Simulation summary

tetragonal ordered Mg$_{0.5}$Zn$_{0.5}$Pd [I4/mmm, no. 139], neutral $\mathrm{N_{i}}$, supercell of 32 atoms by MS0 -> density of states N(E) averaged over approximately E$_F$ ± 0.4 eV 0.233 states/eV per atom
NbW4 [C2/m], (110) surface, 4.2 Å film by optB88-vdW (remark: doubtful: it includes the strain energy of another functional's geometry) -> surface energy per unit area 3.4 J m⁻²
monoclinic NiPd$_2$Te$_4$ [C2/m, no. 12], $\mathrm{Mn_{Pd}}$, site fraction 1/8 by MACE-MPA-0 (machine-learned potential) -> ΔE$_{sub}$ 0.3 eV
monoclinic Co$_2$Fe$_8$Si [C2/m, no. 12] by PET-OMat-S (machine-learned potential) -> wavenumber of the lowest-lying optical phonon at the Brillouin zone centre (negative if imaginary) 134.2 cm-1
monoclinic copper(II) hexafluorozirconate(001) [C2/m, no. 12], slab thickness = 4.1 Å by DFT (r2SCAN) -> computed band gap 2.3 eV
trigonal ordered Mg$_{0.5}$Zn$_{0.5}$S$_{0.625}$Se$_{0.375}$ [P3m1, no. 156], $\mathrm{In_{Zn}}$ (site 4 of 4), site fraction 1/12 by r2SCAN+rVV10 -> computed max. energy gap near E$_F$ 2.085 eV, computed highest occupied to lowest unoccupied eigenvalue gap 0.000 eV
tetragonal NiPd$_2$Fe$_4$Mn [P4/mmm, no. 123] by PET-OMat-S (machine-learned potential) -> average volume per atom 12 Å3/atom
FrLuS2, (11-20) film, about 8 Å thick (on the ordered crystal's own axes), with Cs for the outermost Fr by HISS -> CBM depth below vacuum 1.4 eV